| Crystal | Space group | Case | Method | Remark | Result |
|---|---|---|---|---|---|
| tetragonal Fe2CoAl | P4/mmm, no. 123 | (110) facet, 7.7 Å film | BLYP | doubtful: it includes the strain energy of another functional's geometry | E_surf 1.48 J/m² |
| monoclinic Pb4SnSe5 | C2/m, no. 12 | neutral Sn on the Pb site (site 1 of 2), 30-atom cell | PBEsol | - | theoretical energy of the lowest unoccupied state relative to the highest occupied state 0.079 eV; theoretical widest band gap in the vicinity of the Fermi level 0.223 eV |
| monoclinic PdNi | C2/m, no. 12 | (100) facet, 12.8 Å film | LDA | - | near-Fermi-level density of states (DOS, window half-width ≈ 0.2 eV) 1.685 states/eV per atom; spin polarisation near the Fermi level -78.47 %; max. atomic spin moment m_s 0.847 μB |
| PtCuAl3 | P3m1 | - | PET-MAD-S 1.6 (machine-learned potential) | - | lowest zone-center optical phonon frequency (negative if imaginary) 124.3 cm⁻¹ |
| cubic ordered InSb0.75As0.25 | P-43m, no. 215 | - | PBEsol | - | length of lattice vector a 6.417 Å |
| orthorhombic AuIn4 | Ccce, no. 68 | (001) facet, 6.4 Å film | PBE+D3(BJ) | - | E_vac − E_F 3.96 eV |
| tetragonal Si3GeSn2 | I-4m2, no. 119 | - | PET-MAD-S 1.6 (machine-learned potential) | - | lowest zone-center optical phonon frequency (negative if imaginary) 71.91 cm⁻¹ |
| trigonal Pb3SnGe2P6 | P31m, no. 157 | - | PBE+D3(BJ) | - | E_form 0.13 eV/atom |
| hexagonal GaSe | P6_3/mmc, no. 194 | (10-10) facet, 16.3 Å film | WC | - | near-Fermi-level density of states (DOS, window half-width ≈ 0.2 eV) 0.298 states/eV per atom |
| hexagonal RuIr | P-6m2, no. 187 | (11-20) facet, 9.6 Å film | PBE | - | E_surf 3.30 J/m² |
| tetragonal ordered W0.6Mo0.4 | I4/mmm, no. 139 | - | PBE | - | near-Fermi-level density of states (DOS, window half-width ≈ 0.2 eV) 0.499 states/eV per atom |
| monoclinic ordered Hf0.75Ti0.25N | Cm, no. 8 | - | PBE | - | cell volume per atom 11.3 Å^3/atom |